r2SCAN meta-GGA run on FeN (No. 216) finished: modulus of elasticity in shear = 61 GPa, Young's modulus = 163 GPa
r2SCAN meta-GGA run on TaVC (No. 156) finished: enthalpy of formation = -0.6 eV atom⁻¹
HSE06 hybrid DFT run on Cu2CdGeSeS3 (Cm) finished: computed energy band gap = 1.5 eV
r2SCAN meta-GGA run on NaAgV2O4F4 (No. 13) finished: κL along a at 300 K (BTE, r2SCAN) = 1.06 W/mK, lattice contribution to the thermal conductivity along b at 300 K (Boltzmann transport, r2SCAN meta-GGA) = 0.98 W/mK, phonon thermal conductivity along the c axis at 300 K from r2SCAN Boltzmann transport calculations = 2.47 W/mK, MFP below which phonons contribute 50% of κ_lat at 300 K (r²SCAN, BTE) = 5.6 nm, r2SCAN-BTE orientationally averaged lattice thermal conductivity at 300 K in the isotopically pure limit = 1.51 W/mK, Γ_4ph/Γ_total of heat-carrying phonons at 300 K (r2SCAN, BTE) = 11.0 %
r2SCAN meta-GGA run on BaRhP(110) slab (No. 198) finished: work function Φ = 1.8 eV
r2SCAN meta-GGA run on MnFe4Ga(01-2) slab (No. 2) finished: work function Φ = 4.0 eV
r2SCAN meta-GGA run on Co23B6 (Fm-3m) finished: enthalpy of formation = -0.1 eV atom⁻¹
Boltzmann equation in the hybrid HSE06 run on BiNiO(AsO4) (P-1) finished: relative coherence contribution to the lattice thermal conductivity at 300 K (BTE, HSE06) = 6.04 %, mean ratio of phonon linewidth to phonon frequency at 300 K from the Boltzmann equation with HSE06 force constants = 2.16 %
r2SCAN meta-GGA run on YZnAsO (No. 129) finished: cell volume per atom = 17 Å3/atom
perturbation theory (r2SCAN) run on Cu2InAlSe2S2 (P1) finished: ε∞ used in AMSET = 7.7
Boltzmann equation in PET-MAD, on a structure that the potential relaxed and DFT didn't run on AgIn2AsS2 (No. 119), temperature: 300 finished: wave-like tunneling fraction of κL at 300 K from the Boltzmann transport equation with a machine learning potential = 10.27 %, 4-phonon scattering normalised by total scattering for heat-transporting modes at 300 K (phonon Boltzmann equation, MLFF) = 36.8 %, κ-weighted median phonon MFP (MLIP, BTE, 300 K) = 7.8 nm, a-axis lattice thermal conductivity at 300 K (BTE, machine-learned potential) = 1.29 W/mK, BTE-calculated LTC along the b axis at 300 K using a machine-learning force field (MLFF) = 1.29 W/mK, lattice thermal conductivity along the c axis at 300 K (BTE, MLIP) = 0.49 W/mK
r2SCAN meta-GGA run on CoBe2(001) slab (No. 63), without spin polarization finished: work function Φ = 5.1 eV